Computed values

[r²SCAN ΔSCF on r²SCAN+rVV10 geometries] (0001)-oriented β-Si₃N₄ with surface concentrations of 6.0 × 10¹⁴ NH₂/cm² and 6.0 × 10¹⁴ NH/cm², F atom (in F5Mo; bonded to Mo; 4.0 Å above the adsorbate-free surface's top heavy atom) of reacted MoF6 (split into F5H2MoN (with NH2 from the slab, with no bond to the surface) and F (on Si)), coverage 0.67 per nm² (remark: not checked against measurements; other products may be lower): initial-state contribution to the F 1s core-level shift relative to F bonded to Mo in gas-phase MoF₆ = -3.23 eV
[r²SCAN ΔSCF on r²SCAN+rVV10 geometries] dehydrated amorphous SiO₂ surface exposing strained silicon atoms and bearing 1.4 free OH groups per square nanometer, F atom (bonded to Xe, and to Si of the surface) of intact adsorbed XeF2, coverage 0.69 per nm² (remark: not checked against measurements; one small patch, and a learned potential made the glass; the surface is metastable, as it has a lower form; at best metastable, as a reacted form is lower): initial-state contribution to the F 1s core-level shift relative to F bonded to Xe in gas-phase XeF₂ = 2.37 eV